Computed values

At the LDA level, an In_Al× center (site 1 of 4) in In₂Al₄N₃P₃ (space group P1, #1) (24-atom host supercell) shows a density of states within about 0.4 eV of the Fermi level of 0.122 states/eV per atom.

At the PBEsol level, a v_N× center in Sc₆In₂N (space group Fm3̄m, #225) (36-atom host supercell) shows a density of states within about 0.4 eV of the Fermi level of 0.958 states/eV per atom.

According to r²SCAN, Zr3Co2PdAl3 (space group P31m) has a density of states within about 0.4 eV of the Fermi level of 0.537 states/eV per atom.

According to HSE06, Y₃PdAuAgIn₃ (space group P3, #143) has a density of states within about 0.4 eV of the Fermi level of 0.366 states/eV per atom.

According to optB88-vdW, TaTi₅C₄Si₂ (space group P3̄m1, #164) has a density of states within about 0.4 eV of the Fermi level of 0.329 states/eV per atom.

According to r²SCAN-L, rock-salt GaTe (space group Fm-3m) (remark: doubtful) has a density of states within about 0.4 eV of the Fermi level of 0.479 states/eV per atom.

According to PBEsol, Zr₂Ti₂CuAg (space group Pm, #6) has a density of states within about 0.4 eV of the Fermi level of 0.842 states/eV per atom and an energy of mixing from ZrTiAg and ZrTiCu in the I4mm structure of 22.25 meV/atom.

At the PBEsol level, Cu2HgSnSe4 (space group Amm2) shows a density of states within about 0.4 eV of the Fermi level of 0.329 states/eV per atom.

According to r²SCAN+SOC, Sc₄AgZn (space group P4/mmm, #123) has a density of states within about 0.4 eV of the Fermi level of 1.262 states/eV per atom.

At the PBEsol+D3 level, a v_Si× center (site 1 of 3) in Ge₃Si₃C₂ (space group Pmm2, #25) (32-atom host supercell) shows a density of states within about 0.4 eV of the Fermi level of 0.119 states/eV per atom.

According to vdW-DF2, La₂Pd₃TiSn₄ (space group C222, #21) has a density of states within about 0.4 eV of the Fermi level of 0.601 states/eV per atom.

According to r²SCAN, an Au_Rh center (next to 2 Al and 10 Rh) in Rh₇Al (space group Fm3̄m, #225) (site fraction 1/28) has a density of states within about 0.4 eV of the Fermi level of 0.946 states/eV per atom.

At the LDA level, IrRh₂Al₄ (space group Cmmm, #65) shows a density of states within about 0.4 eV of the Fermi level of 0.364 states/eV per atom.

At the HSE06 level, a Bᵢ× center in BaRu₂BP (space group I4mm, #107) (25-atom host supercell) shows a density of states within about 0.4 eV of the Fermi level of 0.336 states/eV per atom.

According to SOGGA, a Mo_Mn center in Mn₂B (space group I4/mcm, #140) (site fraction 1/16) has a density of states within about 0.4 eV of the Fermi level of 0.964 states/eV per atom, a net spin moment of the cell of 0.027 μB and a largest spin moment on one atom of 0.031 μB.

According to SG4, a S_Se center in Ni₃In₂Se₂ shandite (site fraction 1/8) has a density of states within about 0.4 eV of the Fermi level of 0.492 states/eV per atom.

According to r²SCAN, TaCuGaAl (space group Pmmm, #47) has a density of states within about 0.4 eV of the Fermi level of 0.237 states/eV per atom.

According to HSE06, a B_P center (next to 3 Mo and 3 W) in TaW₂MoP₄ (space group P3m1, #156) (site fraction 1/16) has a density of states within about 0.4 eV of the Fermi level of 0.329 states/eV per atom.

According to BEEF-vdW, Co₂Cu₅Al (space group R3̄m, #166) has a density of states within about 0.4 eV of the Fermi level of 0.632 states/eV per atom, a spin polarisation near the Fermi level of -47.62 % and a largest spin moment on one atom of 1.582 μB.

At the LDA level, Sr₂Pt₆BP (space group R3̄m, #166) shows a density of states within about 0.4 eV of the Fermi level of 0.370 states/eV per atom.

According to HSE06, a neutral Zr vacancy (6-fold site) in Zr10CrSb4As (space group C2) (32-atom cell) (remark: doubtful: the average over energy may be far from the value at the Fermi level itself, and can even change the other way) has a density of states within about 0.4 eV of the Fermi level of 0.558 states/eV per atom.

At the AM05+U level, a v_O× center (next to 1 Fe) in Sr₄RuFeO₈ (space group Cmmm, #65) (28-atom host supercell) shows a density of states within about 0.4 eV of the Fermi level of 0.264 states/eV per atom, a spin polarisation near the Fermi level of -78.09 %, a net spin moment of the cell of 14 μB and a largest spin moment on one atom of 4.172 μB.

According to vdW-DF-cx, Ta4NbCN4 (space group P3m1) has a density of states within about 0.4 eV of the Fermi level of 0.321 states/eV per atom.

At the MS0 level, Lu substituting for Pd in PdSe2 (space group Pa-3) (1 in 8) shows a density of states within about 0.4 eV of the Fermi level of 0.542 states/eV per atom.